Computed values

r²SCAN+rVV10 gives NH4VO2(HPO4) in Pca21 a P 3p PDOS per atom integrated over occupied states of 1.1, an occupied P 3p band centre relative to the VBM of -4.92 eV, an O 2p PDOS per atom integrated over occupied states of 4.9 and an occupied O 2p band centre relative to the VBM of -2.39 eV.

DFT (r2SCAN) predicts that La3Pt3Ge in #12 has a La 5d PDOS per atom integrated over occupied states of 2.1, a centre of gravity of the occupied La 5d states with respect to the Fermi energy of -2.59 eV, a La 4f PDOS per atom integrated over occupied states of 0.2, a centre of gravity of the occupied La 4f states with respect to the Fermi energy of -2.24 eV, a Pt 5d PDOS per atom integrated over occupied states of 8.9 and a centre of gravity of the occupied Pt 5d states with respect to the Fermi energy of -3.39 eV.

DFT (r2SCAN) predicts that LaAu4Zn6 in #187 has a La 5d PDOS per atom integrated over occupied states of 2.5, a centre of gravity of the occupied La 5d states with respect to the Fermi energy of -2.45 eV, a La 4f PDOS per atom integrated over occupied states of 0.2, a centre of gravity of the occupied La 4f states with respect to the Fermi energy of -2.03 eV, an Au 5d PDOS per atom integrated over occupied states of 9.7 and a centre of gravity of the occupied Au 5d states with respect to the Fermi energy of -5.07 eV.

r²SCAN+rVV10 gives Y2PdSb2 in #186 an Y 4d PDOS per atom integrated over occupied states of 2.0, a centre of gravity of the occupied Y 4d states with respect to the Fermi energy of -3.12 eV, a Pd 4d PDOS per atom integrated over occupied states of 9.3, a centre of gravity of the occupied Pd 4d states with respect to the Fermi energy of -3.87 eV, a Sb 5s PDOS per atom integrated over occupied states of 1.5 and a centre of gravity of the occupied Sb 5s states with respect to the Fermi energy of -10.16 eV.